formula	system	theory	remark	result
pristine am-InGaZnO₄ surface	surface Zn atom (bonded to 3 O; 1.2 Å below the adsorbate-free surface's top heavy atom) beside intact adsorbed SiMe3(NHSiMe3), surface coverage 0.86 nm⁻²	r2SCAN ΔSCF on r2SCAN+rVV10 geometries	its lab check passed, but had no case like this; one small patch, and a learned potential made the glass; a bond of the surface opens	Zn 2p3/2 BE shift from the substrate signal 0.29 eV; initial-state component of the Zn 2p3/2 binding energy shift with respect to the substrate line 0.33 eV; final-state term of ΔEB(Zn 2p3/2) relative to the substrate peak -0.04 eV
Mo(C6H6)2 adsorbed on amorphous SiO2 with 4.1 OH per nm²	coverage 0.69 per nm², intact	rev-vdW-DF2//r2SCAN+rVV10	the same calculation in r2SCAN+rVV10 missed its lab check; one small patch, and a learned potential made the glass; the surface is metastable, as it has a lower form	adsorption energy (negative if bound) -0.94 eV